DFT results

1. fluorinated m-HfO2(-111) at a coverage of 18.3 F atoms nm⁻², O atom (bonded to C, and to Hf of the surface) of intact adsorbed acetylacetone (enol), θ = 0.76 nm⁻²: r²SCAN+rVV10 (remark: the surface is metastable, as it has a lower form; a bond of the surface opens) bond length O-C 1.29 Å, bond length O-Hf (to the surface) 1.98 Å, height above the adsorbate-free surface's top heavy atom 1.1 Å
2. Mo(110), with half a layer of O in threefold hollows (2×1), O atom (bonded to C, and to 2 Mo of the surface) of intact adsorbed tricarbonyl(1,3-cyclohexadiene)ruthenium, coverage 0.89 per nm²: r²SCAN+rVV10 (remark: at best metastable, as a reacted form is lower) bond length O-C 1.32 Å, shortest bond length O-Mo (to the surface) 2.16 Å, longest bond length O-Mo (to the surface) 2.23 Å, height above the adsorbate-free surface's top heavy atom 0.6 Å
3. a-Si3N4 surface at coverages of 4.3 nm⁻² for NH2 and 4.3 nm⁻² for NH, O atom (in C4H8O; bonded to C, and to Si of the surface) of reacted butanal (inserted into a surface Si-N bond), θ = 0.86 nm⁻²: r²SCAN+rVV10 (remark: one small patch, and a learned potential made the glass; the surface is metastable, as it has a lower form; other products may be lower) bond length O-C 1.44 Å, bond length O-Si (to the surface) 1.67 Å, height above the adsorbate-free surface's top heavy atom -0.6 Å
4. amorphous SiO2 with 4.1 OH groups/nm², O atom (in C4H10AlO; bonded to C and Al; accepting an H bond from O) of reacted AlMe2(OiPr) (split into C4H10AlO (on O) and CH3 (on Si)), θ = 0.69 nm⁻²: r²SCAN+rVV10 (remark: one small patch, and a learned potential made the glass; the surface is metastable, as it has a lower form; other products may be lower) bond length O-C 1.44 Å, bond length O-Al 1.71 Å, hydrogen-bond length from H to its acceptor (accepted from O) 1.55 Å, height above the adsorbate-free surface's top heavy atom 0.7 Å
5. bare Ru(0001) surface, O atom (in CH2O; bonded to C, and to 2 Ru of the surface) of the adsorbed product of the step OMe* → H2C=O* + H* (earlier: OMe is adsorbed alone), θ = 0.99 nm⁻²: r²SCAN+rVV10 (remark: the product may have lower forms) bond length O-C 1.40 Å, bond length O-Ru (to the surface) 2.12 Å, height above the adsorbate-free surface's top heavy atom 1.7 Å
6. 4H-SiC [P63mc], interstitial F next to interstitial O, 4H polytype, charge +1, Cs symmetry: PBEsol at r²SCAN's lattice bond length O-C (at the defect) 1.392 Å, bond length F-C (at the defect) 1.445 Å